DFT results

1. rocksalt lead selenide, gadolinium dopant on a lead site: DD-RSH-CAM r_min(Gd–Se), charge state q = +1 2.92 Å, distance of the Gd atom from the lattice site, charge +1 0.00 Å
2. the reaction SiFN(CH3)2* → N(CH3)2* + SiF* on Ni/Si-terminated NiSi(010) (axes b < a < c): RPBE//rev-vdW-DF2 (remark: not checked against measurements) ΔEr (each adsorbed species calculated separately) 0.15 eV
3. InGaZnO4 in P2/m, Mg on Zn's site next to W on In's site, Ga and Zn ordered in rows, charge +1, spin 1, on the In site with 6 O at a mean 2.19 Å, about C1 symmetry, nucleus: In with 6 O at 2.14 to 2.24 Å, 3.34 Å from the atom with the most spin, mean of 2 alike: r2SCAN on HSE06 geometries (remark: sensitive to the k-mesh; the isotropic part lacks core polarization) isotropic hyperfine coupling constant a_iso for ¹¹⁵In 305 MHz, ¹¹⁵In anisotropic HF coupling A_aniso (A∥ = A_iso + 2A_aniso) 2.58 MHz
4. N adsorbed on clean Nb(110), coverage 3.3 nm⁻², reaction N(g) → N(surface), 0.92 nm² cell: rev-vdW-DF2//r2SCAN+rVV10 (remark: r2SCAN+rVV10 missed its lab check) mean reaction energy between zero coverage and this coverage -7.97 eV
5. tetragonal strontium titanate in I4/mcm, vanadium dopant on a titanium site, charge -1, spin 1, about C1 symmetry, nucleus: V with 6 O at 1.96 to 2.03 Å, part of the defect and with the most spin: PBEsol on HSE06 geometries (remark: some of the distortion may be the host's own) net spin within the atom's Voronoi cell 1.359 electrons
6. atomic oxygen on Ru(10-15) with a preadsorbed 1,3-CHD coverage of 1.2 nm⁻², 1.69 nm² cell, chd: 1,3-cyclohexadiene: RPBE//rev-vdW-DF2 (remark: the same calculation in rev-vdW-DF2 missed its lab check on clean surfaces; the clean surface's cell may differ in width) ΔE_ads relative to the clean surface (positive = weaker adsorption) -0.03 eV
7. wet chemical oxidation of the Ge-Si bond in SiGe (cluster model Ge(SiH3)(OH)2-SiH3) by aqueous H2O2, 1 further explicit water, etchant at 1 mol/L, multistep oxidation: r2SCAN-D4/SMD//B3LYP-D4 (remark: this method missed its lab check; no saddle was found, so a constrained structure stands in for it; in ωB97M-V/SMD it lies below a neighboring minimum, so is no barrier from that side) relative free energy of TS2 at 25 °C (Ge-Si cleavage, separated reactants taken as zero) 78.6 kJ/mol
8. wet-chemical scission of the organosilicate low-k model compound Si(OSiH3)(OH)2–CH3 at its Si–C bond by two molecules of HF in aqueous medium, 3 further explicit waters, etchant at 1 mol/L, its parts already together, associative path: r2SCAN-D4/SMD//B3LYP-D4 (remark: this method missed its lab check; the change with temperature is unreliable) log10 of the per-bond transition state theory rate in s⁻¹ at 80 °C with 1 M preformed etchant complex -11.3
9. ceria (CeO2) in Fm-3m, interstitial phosphorus: DD-RSH-CAM (remark: a lower state may be missing; an unsure finite-size correction; this method missed its lab check on levels) FWHM at 300 K of the luminescence from hole capture by a centre of charge +4 0.73 eV
10. diamond (carbon), pair made of a substitutional germanium impurity and a substitutional oxygen impurity, charge -1, spin 1/2, about C1 symmetry, nucleus: C with 3 C at 1.47 to 1.55 Å and 1 Ge at 2.24 Å, 2.94 Å from the atom with the most spin: r2SCAN on HSE06 geometries net spin within the atom's Voronoi cell 0.042 electrons
11. bare Si(100), with buckled dimers (p(2×2)), one impact of a neutral 25 eV C atom, incident along the normal, aimed at a point 0.1 Å from the highest Si atom, on a line that passes 0.10 Å from Si at the top and 1.82 Å from Si 1.4 Å below the top, slab at 0 K: r2SCAN molecular dynamics (remark: one trajectory, not a mean) final kinetic energy of the remaining atoms after 524 fs 4.59 eV, ΔE_pot(t_end = 524 fs) 8.30 eV, energy transferred to the surrounding solid, modelled by damping, over the full 524 fs trajectory 7.90 eV
12. polar o-Hf0.5Zr0.5O2 co-doped on the cation sublattice with Sc (9.38%) and P (9.38%), stress-free, one quasi-random Hf13Zr13Sc3P3O64 cell, single domain, axis 1 the long one and 3 along the polarization as counted from fluorite: LDA (remark: not checked against measurements) elastic stiffness constant C11 303 GPa, elastic stiffness constant C22 326 GPa, elastic stiffness constant C33 346 GPa, elastic stiffness constant C23 147 GPa, elastic stiffness constant C13 111 GPa, elastic stiffness constant C12 122 GPa
13. gas-phase proton-transfer reaction SiBr3I + HI → SiBr2I2 + HBr: transition-state theory with Eckart tunneling on ωB97M-V//ωB97X-D3(BJ) (remark: this method missed its lab check on rates) log₁₀[k∞(100 °C)/(cm³ molec⁻¹ s⁻¹)] -38.5, log₁₀[k∞(200 °C)/(cm³ molec⁻¹ s⁻¹)] -33.1, log₁₀[k∞(300 °C)/(cm³ molec⁻¹ s⁻¹)] -29.6, log₁₀[k∞(400 °C)/(cm³ molec⁻¹ s⁻¹)] -27.1
14. reaction Mo((CH3)3CN)2Cl2* → Mo(CH3C(CH2)(CH3)N)((CH3)3CN)Cl2* + H* on Mo(110) precovered with 2.3 (CH3)3CN per nm², 1.75 nm² cell: r2SCAN+rVV10//rev-vdW-DF2 (remark: the same calculation in rev-vdW-DF2 missed its lab check on clean surfaces' barriers) saddle-point energy with respect to the gaseous reactant -3.35 eV, TS energy shift, covered minus clean surface, gas-referenced 2.04 eV
15. one adsorbed Mn atom on a (111)-oriented Pt substrate compressed by 1.5% along both in-plane directions: r2SCAN+rVV10 (remark: not checked against measurements) lowest hopping diffusion barrier 0.151 eV
16. Ge–Si bond cleavage in Ge(SiH3)3-SiH3 (SiGe cluster model) by HF2⁻ and NH4⁺ in aqueous solution, 3 further explicit waters, etchant at 1 mol/L, its parts already together, direct path with no adduct: ωB97M-V/SMD//B3LYP-D4 (remark: this method missed its lab check) reactant-complex free energy at 25 °C, referenced to the free reactants 29.1 kJ/mol, Gibbs energy of the transition state relative to the separated reactants (Ge-F forms, Si-F forms, Ge-Si breaks and H transfer, 25 °C) 183.2 kJ/mol, free energy of the product complex with respect to the isolated reactants at 25 °C 32.0 kJ/mol
17. amorphous indium gallium zinc oxide with an atomic ratio of In:Ga:Zn = 10:1:1, nearest metal to an H on metal at an O vacancy holding one H (charge +1): r²SCAN (remark: such values missed their lab check; a learned potential made the glass; some sites aren't minima in HSE06) mean absolute ⁷¹Ga NQCC (C_Q) across 6 sites where that atom is Ga 12.4 MHz, lowest gallium-71 quadrupolar coupling magnitude C_Q across 6 sites where the atom is gallium 6.7 MHz, upper end of the range of unsigned ⁷¹Ga quadrupole couplings C_Q at 6 such gallium sites 18.9 MHz, 1σ spread of the ⁷¹Ga NQCC (C_Q, absolute value) across 6 Ga-occupied sites 5.1 MHz
18. the reaction SiH2Cl2* → SiHCl2* + H* on Co/Si-terminated CoSi(100) precovered with 2.6 acac per nm², 1.56 nm² cell, acac: acetylacetonate: harmonic transition-state theory on rev-vdW-DF2 (remark: this method missed its lab check on clean surfaces' barriers) log10 of the site-normalized backward rate constant in s⁻¹ at unit coverages, 300 °C 4.6
19. α-cristobalite SiO2(101) surface with 4.9 single silanol groups per nm², C atom (in C12H14Y; bonded to H, 2 C and Y; one of 8 alike) of the adsorbed product of the step O-H* + Y(MeCp)3 → O-Y(MeCp)2* + MeCpH, coverage 0.61 per nm²: PBEsol ΔSCF on r2SCAN+rVV10 geometries (remark: its lab check passed, but had no case like this; the product may have lower forms) C 1s core-level binding energy (CLBE, from the surface's pre-adsorption vacuum level, aligned to one measured peak) 289.23 eV
20. wurtzite gallium nitride, pair made of an arsenic dopant on a nitrogen site and a lithium dopant on a gallium site, charge 0: r²SCAN (remark: such values missed their lab check; HSE06 may give another structure) nitrogen 1s initial-state chemical shift in binding energy, referenced to the perfect lattice and averaged over the 2 atoms in the lower-valued of 2 distinct sets lying 2.1 Å from the centre of the defect -0.33 eV, N 1s BE shift vs. defect-free bulk in the initial-state approximation (single atom 2.1 Å from the defect centre, higher-valued of 2 environments at this distance) -0.20 eV, N 1s core-electron binding energy shift ΔCEBE referenced to defect-free bulk (initial-state model, mean of 3 atoms at a distance of 4.0 Å from the defect centre) 0.06 eV, N 1s core-electron binding energy shift ΔCEBE referenced to defect-free bulk (initial-state model, mean of 2 atoms at a distance of 4.6 Å from the defect centre) 0.27 eV
21. polar orthorhombic Hf0.25Zr0.75O2 with Si substituting for 6.25% of the cations, stress-free, one quasi-random Zr23Hf7Si2O64 cell: HSE06 (remark: not checked against measurements; the polar phase is strongly distorted; a more distorted form of the stress-free polar phase is lower) a lattice parameter 5.313 Å, b-axis length 5.017 Å, c 5.053 Å
22. adsorbate-free Al(111) surface, ordered monolayer of the amine C8H19N (R-NH2 → RNH2*, R = octyl), 3.63 molecules per nm², 1 per cell: optB88-vdW on rev-vdW-DF2 geometries (remark: not checked against measurements; a thicker slab binds a little more weakly) energy of reaction per attached molecule starting from the unfunctionalised substrate and the gas (negative if downhill) -1.58 eV
23. Ru(cyclo[C(CH2CH2)CHCHCHCH])(EtCp) adsorbed on Al/Ru-terminated RuAl(110): RPBE//rev-vdW-DF2 (remark: the same calculation in rev-vdW-DF2 missed its lab check; an adsorbate's ring lies on the surface, and has nearly left its metal) reaction energy of formation from solid ruthenium, gaseous CH4 and gaseous H2 16.66 eV
24. GeO2 glass, one H2 molecule, at one cell's lowest site, centred 2.72 Å from the nearest atom of the undisturbed glass, closest contact H to O 2.52 Å, at rest: r2SCAN+rVV10 (remark: a learned potential made the glass) total Bader charge of the molecule 0.01 e, bond length r of the molecule 0.750 Å, max. atomic displ. (host atoms) 0.08 Å, glass deformation energy E_def 0.01 eV
25. MoF5* on Si-terminated Mo3Si(110) precovered by CH3* at 5.9 nm⁻², 1.35 nm² cell: optB88-vdW//rev-vdW-DF2 (remark: the same calculation in rev-vdW-DF2 missed its lab check on clean surfaces; the layer rearranges into a higher form than its reference, and a lower one may exist) E_ads (negative if bound) -2.13 eV
26. hydroxylated m-HfO2(-111) with 2.3 terminal OH, 2.3 bridging OH and 2.3 H2O per nm², reacted HF (split into F (on Hf) and H (on O)), coverage 0.76 per nm²: r2SCAN on r2SCAN+rVV10 geometries (remark: other products may be lower) vacuum level (VL) shift due to the adsorbate, referenced to the adsorbate-free surface -0.05 eV
27. amorphous Ga-Zn oxide (Ga:Zn = 5:1), H atom (neighbours Ga at 1.55 Å (which has 3 O), Zn at 2.23 Å (4 O); nearest O at 2.40 and 2.64 Å) at an O vacancy holding one H (charge -1; as H on metal; the missing O was bonded to 3 Ga and 1 Zn; nearest metals Ga at 1.6 Å, Ga at 1.7 Å, Ga at 2.3 Å, Zn at 2.6 Å and Ga at 3.4 Å): HSE06 on r2SCAN geometries (remark: such values missed their lab check, which had only other elements; a learned potential made the glass; metals trap two of the electrons) ²H QCC (C_Q) 0.086 MHz, quadrupolar asymmetry parameter ηQ 0.05
28. zincblende indium phosphide in F-43m, pair made of a magnesium dopant on an indium site and a nitrogen dopant on a phosphorus site, charge -1, C3v symmetry, local vibrational mode: the highest of 4, mainly a stretch of Mg-N: r²SCAN Δω_harm (¹⁴N → ¹⁵N at the defect N) -12.6 cm⁻¹, harmonic wavenumber shift Δν̃ of the ²⁶Mg-labelled defect relative to the ²⁴Mg defect -2.5 cm⁻¹
29. amorphous indium gallium zinc oxide with an atomic ratio of In:Ga:Zn = 1:1:2, O atom (neighbours Ga at 1.91 Å (which has 4 O), Zn at 1.94 Å (4 O), Zn at 1.99 Å (3 O), Zn at 2.13 Å (4 O); 2.28 Å from the defect) at an O vacancy (charge +2; the missing O was bonded to 1 Ga and 3 Zn; nearest metals Zn at 2.2 Å, Zn at 2.3 Å, Zn at 2.3 Å, Ga at 2.7 Å and Zn at 3.2 Å): LAK ΔSCF on r2SCAN geometries (remark: not checked against measurements; a learned potential made the glass; without the cell's charged background, about 0.2 eV higher per unit of positive charge) O 1s XPS binding energy shift vs. the mean over O atoms in the defect-free film 0.72 eV
30. Cl-covered 4H-SiC(11-20) (bare starting surface, 11.2 Cl nm⁻²), 1.07 nm² cell: r2SCAN+rVV10 (remark: a rebuilt layer, which a real surface needn't reach) Q_Bader (mean, before modification) of surface Si that ends up bonded to 1 added Cl 2.81 e, final-state mean Bader charge of surface silicon bonded to 1 added Cl 2.81 e, avg. Si-C back bond length, surface before modification, intact bonds, surface Si with 1 added Cl 1.830 Å, final mean length of surviving Si–C back bonds at surface Si coordinated by 1 added Cl 1.850 Å
31. Ge(100)-2×1 with the dangling bond of every dimer atom saturated by one H, etch step (*Ge)2Ge(OH)2 + H2O(g) + H2O(g) → (*Ge)Ge(OH)3 + *GeH + H2O(g) (H2O breaking the Ge-Ge back bond, with a second H2O as the proton's relay; once the site has reacted with 1 H2O), 1.28 nm² cell: r2SCAN+rVV10 outward dipole moment of the cell at the TS relative to the unreacted surface 0.35 e Å, change in outward dipole moment per cell after the reaction step and removal of any gaseous product, relative to the surface before the step 0.08 e Å
32. a-Al2O3/a-In3GaZn2O8 stack, O atom (bonded to 1 Zn at 1.94 Å, 1 Ga at 1.99 Å and 1 In at 2.19 Å; 3.1 Å from the defect's centre; 2.7 Å into the amorphous In3GaZn2O8 from the interface) at an O vacancy with added N (charge -1; 0.1 Å into the amorphous In3GaZn2O8 from the interface) in a stack: HSE06 (remark: one small model of the interface) ground-state intrinsic atomic orbital (IAO) charge on the oxygen atom -0.99 e